Simulation summary

elementary step Ta(NH3)I5* → Ta(NH2)(HI)I4* on the N termination of ε-TaN(10-11)
functional: RPBE//rev-vdW-DF2
remark: this method puts whole depositions too far uphill
reaction energy (each species adsorbed separately): 1.37 eV

HfZrO4 (Pc, no. 7), substitutional Sb impurity at the Hf site (Sb_Hf), M_tot = 0 μ_B at q = +1, M_tot = 1 μ_B at q = 0
functional: DD-r²SCAN
remark: one charge is never the lowest (negative U); such values missed their lab check
relaxation energy (charge +1, from the geometry of charge 0): 1.62 eV
Huang Rhys factor (charge +1, from the geometry of charge 0): 35
effective phonon energy (charge +1, along the +1/0 configuration coordinate): 42 meV
relaxation energy (charge 0, from the geometry of charge +1): 1.63 eV
Huang Rhys factor (charge 0, from the geometry of charge +1): 41
effective phonon energy (charge 0, along the +1/0 configuration coordinate): 36 meV

the reaction SiI2CH3* → SiICH3* + I* on Sc/Si-terminated ScSi(010) (axes c < a < b)
functional: rev-vdW-DF2
remark: further bonds break past the saddle
Si-I distance in the transition state (breaking bond): 3.02 Å
magnitude of the transition state's imaginary frequency (rigid slab): 36 cm-1
net Bader charge on the adsorbate in the transition state: -1.12 e
zero-point correction to the forward barrier: -0.01 eV

amorphous GaZnO_x (Ga/Zn = 2/1), Zn atom (bonded to 5 O; 3.62 Å from the defect) at interstitial H (charge +1; as a hydroxyl; nearest metals Ga at 2.5 Å, Ga at 2.6 Å, Ga at 2.7 Å, Zn at 2.9 Å and Ga at 2.9 Å)
functional: HSE06 on r²SCAN geometries
remark: such values missed their lab check; a learned potential made the glass; includes a lasting rearrangement of the glass; the sign means little, as η is near 1
quadrupole coupling C_Q of ⁶⁷Zn: -25.9 MHz

a-In2O3, O atom (bonded to 3 In; 2.67 Å from the defect) at an O vacancy (charge 0; the missing O was bonded to 4 In; nearest metals In at 1.7 Å, In at 2.2 Å, In at 2.3 Å, In at 2.6 Å and In at 3.8 Å)
functional: LAK on r²SCAN geometries
remark: such values missed their lab check; a learned potential made the glass; it may ionize in a larger cell; includes a lasting rearrangement of the glass
quadrupole coupling C_Q of ¹⁷O: -2.70 MHz

Si(100)-(2×1), with one H on each dimer atom, band of the antisymmetric Si-C stretch of CH3 bonded to Si (mixed with the rock of CH3 bonded to Si; one mode per cell) at the reacting site after the step Si-H* + SiMe3Cl → Si-SiMe3* + HCl, 1.2 nm² cell
functional: PBEsol
remark: not checked against measurements; the product may have lower forms
infrared intensity (per cell, field normal to the surface): 0.0 km/mol

silylated SiO2 (α-cristobalite, (101) face) with 2.4 –OSi(CH₃)₃ and 2.4 residual OH per nm², intact adsorbed CF3COOH, surface coverage 0.61 nm⁻²
functional: r²SCAN on r²SCAN+rVV10 geometries
remark: one of several forms of this termination; at best metastable, as a reacted form is lower
shift of the vacuum level by the adsorbate (relative to the adsorbate-free surface): 0.23 eV

gaseous MnCp(CO)2(N2)⁻, doublet, in loosely held pieces, anion of: dicarbonyl(cyclopentadienyl)(dinitrogen)manganese
functional: ωB97X-D3(BJ)
zero-point energy: 2.901 eV

reaction Ti(CH3CH(CH3)O)4* + H* → Ti(CH3CH(CH3)O)3* + CH3CH(CH3)OH* on Si/Ti-terminated C54-TiSi2(131) (axes a < b < c)
functional: harmonic transition-state theory on r²SCAN+rVV10//rev-vdW-DF2
remark: the same calculation in rev-vdW-DF2 missed its lab check on barriers; the saddle is only one stage's, and another may be higher; DFT didn't follow the whole path
log10 of the forward rate constant in s⁻¹ (200 °C, per site at unit coverages): -2.5
log10 of the forward rate constant in s⁻¹ (300 °C, per site at unit coverages): 0.3
log10 of the forward rate constant in s⁻¹ (400 °C, per site at unit coverages): 2.2
log10 of the backward rate constant in s⁻¹ (300 °C, per site at unit coverages): -6.8

beta-Si3N4 (0001) surface, 6.0 NH2/nm² + 6.0 NH/nm², reaction N-H* + Mn(EtCp)2 → N-Mn(EtCp)* + EtCpH (first ligand exchange), 1.50 nm² supercell
functional: r²SCAN+rVV10
remark: not checked against measurements
desorption energy of the gaseous product: 0.31 eV

the first transition state in the aqueous cleavage of the Ti-N bond of TiF3-NH2 (a cluster model of the oxidised surface of a nitride of Ti) by HO2⁻ (keeping its O-O bond), 3 further explicit waters, etchant at 1 mol/L, a path on which the metal first binds the new group; at this point: Ti-O forms
functional: ωB97M-V/SMD//B3LYP-D4
Ti-N Wiberg bond order (bond to the leaving group): 0.34
intrinsic atomic orbital charge on the central Ti: 1.50 e
intrinsic atomic orbital charge on the leaving N: -0.79 e
Ti-O Wiberg bond order (forming bond): 0.08

the reactant complex of the gas-phase protolysis Ir(Me-amd)(CO)2 + CH3OH → Ir(CH3O)(CO)2 + HMe-amd, singlet; HMe-amd: N,N'-dimethylacetamidine, Me-amd: N,N'-dimethylacetamidinate
functional: PBE0-D3(BJ)//ωB97X-D3(BJ)
remark: not checked against measurements
enthalpy at 298 K relative to the separated reactants: -26.3 kJ/mol